Crystal  Symmetry  System  Theory  Remark  Result
GaTi<sub>8</sub>N<sub>4</sub>  I4/m, no. 87  carbon interstitial (C<sub>i</sub>)  DFT (r2SCAN)  with one N atom pushed out of its site  relaxation volume of one C interstitial 3.4 Å^3
MgZr<sub>2</sub>N  R-3m, no. 166  carbon interstitial (C<sub>i</sub>)  DFT (r2SCAN)  -  relaxation volume of one C interstitial -0.7 Å^3; change in total magnetization of the cell upon insertion of one C atom 0.00 μB